First-principles data

formula; symmetry; theory; result
O4 Rb2 Sn1 Sr1; I-4; r2SCAN shifted to the HSE06 gap; "energy at which direct absorption first reaches 1 per micrometre 4.44 eV; calculated blueshift of the absorption onset from the bandgap 0.34 eV; energy at which direct absorption first reaches 10 per micrometre 4.91 eV; direct absorption coefficient at 589 nm 0.00 per μm; ideal solar conversion efficiency of a 0.5 micron thick PV cell without phonon-assisted absorption 0.0 %"
As2 Be1 K2 Mg1; Ibam; DFT-r2SCAN; "m*_h,∥c 0.44 m_0; a-axis hole effective mass 0.52 m_0; b-axis hole effective mass 19 m_0"
Fe3 Pt1 Sc2; P63/mmc; DFT-r2SCAN; "on-site magnetic moment m_Sc -0.52 μ_B; on-site magnetic moment m_Fe 2.74 μ_B; on-site magnetic moment m_Pt 0.32 μ_B"
Ca1 Te4 Y2; Imma; r2SCAN+rVV10; calculated minimum direct band gap with spin-orbit coupling 0.58 eV
Cs2CoU3O12; R-3m; r2SCAN+U shifted to the HSE06 gap; "calculated blueshift of the absorption onset from the bandgap 0.07 eV; energy at which direct absorption first reaches 10 per micrometre 2.66 eV; direct absorption coefficient at 589 nm 0.00 per μm; ideal solar conversion efficiency of a 0.5 micron thick PV cell without phonon-assisted absorption 14.9 %"
In1 Mg2; P-1; DFT-r2SCAN; "CIE 1976 lightness 94; CIELAB a* 0.00; b* value 1; chroma (C*_ab) 1"
Cd4 K1 O12 V3; Cc; DFT-r2SCAN; "O 2p orbital occupancy per atom 5.0; mean energy of the filled oxygen 2p states measured from the valence band edge -2.18 eV"
Gd(SO4)(OH); P21/c; DFT-r2SCAN; "second-order elastic constant C11 157 GPa; second-order elastic constant C12 51.3 GPa; second-order elastic constant C13 87.2 GPa; second-order elastic constant C22 175 GPa; second-order elastic constant C23 72.5 GPa; second-order elastic constant C33 95.2 GPa"
Cu2HfTe3; C2/m; DFT-r2SCAN; bulk elastic modulus 46 GPa
Bi4 Pt1; C2/c; r2SCAN+rVV10; "Pt 5d orbital occupancy per atom 9.0; E_F-referenced center of mass of the occupied Pt 5d partial DOS -3.69 eV; Bi 6s orbital occupancy per atom 1.9; E_F-referenced center of mass of the occupied Bi 6s partial DOS -11.05 eV; Bi 6p orbital occupancy per atom 3.1; E_F-referenced center of mass of the occupied Bi 6p partial DOS -2.92 eV"
Ca1 Ni1 Se3 Y1; C2/m; DFT-r2SCAN; "shortest Ni–Se bond length 2.41 Å; shortest Y–Se bond length 2.84 Å; shortest Ca–Se bond length 3.00 Å"
KMnAsCl6; P312; r2SCAN+U+rVV10; "principal EFG component V_zz at the K site -0.72 ×10²¹ V/m²; asymmetry parameter of the electric field gradient at K 0.00; unsigned quadrupole coupling constant (QCC) of K 1.05 MHz; highest-frequency K NQR line 0.524 MHz; principal EFG component V_zz at the Mn site 0.24 ×10²¹ V/m²; asymmetry parameter of the electric field gradient at Mn 0.00"
Co1 Ni1 P1; F-43m; DFT-r2SCAN; bulk elastic modulus 201 GPa
Ge1 S4 Sr3; Pmn21; r2SCAN+rVV10; VB1–VB2 splitting 0.00 eV
Ca2Rh4ZnSn3; P-4m2; DFT-r2SCAN; heat of formation -0.63 eV per atom
Co1 Nb1 Ru1; C2/m; DFT-r2SCAN; "mean net atomic charge of Nb from Bader analysis 1.16 e; mean net atomic charge of Co from Bader analysis -0.37 e; mean net atomic charge of Ru from Bader analysis -0.80 e"